Simulation summary

Crystal, Space group, System, Theory, Remark, Result
pentatitanium trisilicide, P63/mcm, "Ar bound to the Ti vacancy, energetically most favorable Ti site, Ar adjacent to 5 Ti and 3 Si", DFT (r2SCAN), not checked against measurements; includes the vacancy's move to another kind of site, "binding energy of interstitial argon to the vacancy excluding ZPE (positive for attraction) 0.89 eV; E_b of interstitial Ar to the vacancy (with ZPE, E_b > 0 for attraction) 0.90 eV"
rhodium monosilicide, Pnma, "Ar bound to the Si vacancy, Ar with 6 Rh and 4 Si neighbors", RPBE on rescaled r2SCAN geometries, "not checked against measurements; the small cell strains the interstitial, raising its energy", "binding energy of interstitial argon to the vacancy excluding ZPE (positive for attraction) 4.32 eV; E_b(Ar–vacancy) for interstitial Ar (positive = bound, incl. r²SCAN ZPE) 4.33 eV"
TiC, Fm-3m, "Ar trapped at a vacancy of C, Ar next to 6 Ti and 12 C", DFT (r2SCAN), "not checked against measurements; the lowest interstitial has a host atom off its site, which may take a high barrier to reach", "binding energy of interstitial argon to the vacancy excluding ZPE (positive for attraction) 4.03 eV; E_b of interstitial Ar to the vacancy (with ZPE, E_b > 0 for attraction) 4.03 eV"